DFT results

Crystal & Case & Functional & Remark & Electrostatic potential offset Δφ of the upper layer relative to the lower (averaged over atomic positions) [mV] \\
\hline
bilayer In₂S₃ in the α-In₂Se₃ structure with oppositely polarized layers (tetrahedral sides inward, AcBbA BcCaB stacking) & out-of-plane pressure of 2 GPa, stacking labeled bottom to top, anions in uppercase & rev-vdW-DF2 with spin-orbit coupling & not checked against measurements; a layer's own planes slip at some shifts, so it may keep its form only by symmetry & 16.2 \\
parallel-stacked bilayer GaSe in the AbbA BccB configuration & out-of-plane pressure of 2 GPa, stacking labeled bottom to top, anions in uppercase & rev-vdW-DF2 with spin-orbit coupling & not checked against measurements & -42.1 \\